Calculated properties

We ran PBEsol on rescaled r2SCAN geometries on the C-O pair (interstitial C and interstitial O) in Mo in Im-3m (108-site supercell, 2.90 Å apart, sharing 1 host neighbour, C beside 6 Mo, O beside 5 Mo) (remark: not checked against measurements; the interaction reaches far, so further shells and periodic images may matter) and found that its binding energy E$_{b}$ (positive values indicate an attractive interaction) is 0.459 eV.